indium sulfide in R-3m / PBE+D3(BJ) / min. optical phonon freq. at Γ (imag. as negative) -81.13 1/cm